DFT results

Formula  Space group  System  Theory  Remark  Result
GaAl7N8  Cm  B interstitial (B_i), alloy with an ordered atomic arrangement  HSE  a lower state may be missing; the host's gap may be too narrow; this method missed its lab check  ε(0/-1) − Ev 3.93 eV; Ec − ε(0/-1) 1.30 eV
a vacancy of Ga in free-standing monolayer GaS  -  -  HSE  such values missed their lab check  ε(-1/-2) − Ev 3.49 eV; Ec − ε(-1/-2) -0.25 eV; (-1/-2) transition level referenced to vacuum -3.28 eV; ε(+1/-1) − Ev 0.98 eV; Ec − ε(+1/-1) 2.26 eV; (+1/-1) transition level referenced to vacuum -5.79 eV